Computed values

With DFT (LDA), we obtain for a neutral Ti-on-Co antisite in Ti2Co (space group I4/mcm) (24-atom cell, Co-rich) (remark: doubtful: it includes the strain energy of another functional's geometry) an E_f of 1.89 eV.
With DFT-PBEsol, we obtain for a neutral oxygen-site vacancy in Cu6NbO8 (space group Fm-3m) (30-atom cell, from the pure elements) an E_f of 1.34 eV.
Calculations on a neutral tungsten-site vacancy (4-fold site) in silver bismuth tungstate (space group C2/m) (24-atom cell, from the pure elements) with mBEEF (remark: doubtful: it includes the strain energy of another functional's geometry) yield an E_f of 14.04 eV.
Calculations on a neutral Cs vacancy in CsMgInAs2 (space group C2/m) (30-atom cell, from the pure elements) with DFT (LDA) (remark: doubtful: it includes the strain energy of another functional's geometry) yield an E_f of 2.68 eV.
With DFT-r2SCAN, we obtain for a neutral palladium-site vacancy in NiPd2 (space group I4/mmm) (27-atom cell, Pd-rich) (remark: doubtful: the cells may be in different spin or electronic states, so their differences needn't come from the stated change) an E_f of 1.36 eV.
Calculations on a neutral tellurium-site vacancy (next to 4 Cd) in ordered Cd0.8Zn0.2Te (space group I-4) (30-atom cell, from the pure elements) with DFT-PBEsol yield an E_f of 2.57 eV.
Calculations on a neutral boron interstitial defect in Ba2MgPd4Sb3 (space group P-4m2) (30-atom cell, from the pure elements) with DFT-PBEsol yield an E_f of 2.27 eV.
With DFT-PBEsol, we obtain for a neutral Cu-on-Zr antisite in Zr3NiCu2Al3 (space group P31m) (27-atom cell, from the pure elements) an E_f of 2.21 eV.
With DFT-HSE06, we obtain for a neutral silicon-site vacancy (site 4 of 6) in Si6Sn (space group C2/m) (42-atom cell, Sn-rich) (remark: doubtful: it includes the strain energy of another functional's geometry) an E_f of 4.38 eV.
With DFT-PBEsol, we obtain for a neutral native yttrium interstitial in I6In2RbY (space group R3) (30-atom cell, from the pure elements) an E_f of 0.07 eV.
With DFT (LDA), we obtain for a neutral gallium-site vacancy (site 1 of 4) in ordered Ga0.7Al0.3 (space group P-1) (30-atom cell, Ga-rich) (remark: doubtful: it includes the strain energy of another functional's geometry) an E_f of 0.15 eV.
With DFT (LDA), we obtain for a neutral O interstitial in Al2NP (space group Pmn21) (32-atom cell, from the pure elements) (remark: doubtful: it includes the strain energy of another functional's geometry) an E_f of -3.25 eV.
With DFT-PBEsol, we obtain for a neutral titanium-site vacancy in Ba3MnO9Ti2 (space group P-3m1) (30-atom cell, from the pure elements) (remark: doubtful) an E_f of 12.06 eV.
Calculations on a neutral indium-site vacancy (site 1 of 2) in AuIn4Pd15 (space group P4/mmm) (40-atom cell, from the pure elements) with MACE-MPA-0 (machine-learned potential) yield an E_f of 3.17 eV.
Calculations on a neutral Sn-on-In antisite (next to 2 In and 10 Sn) in In3Sn5 (space group Pmmm) (32-atom cell, Sn-rich) with DFT-PBEsol yield an E_f of 0.04 eV.
With r2SCAN-L, we obtain for a neutral magnesium-site vacancy (site 1 of 3) in CrMg6O8V (space group P4/mmm) (32-atom cell, from the pure elements) (remark: doubtful: it includes the strain energy of another functional's geometry) an E_f of 1.09 eV.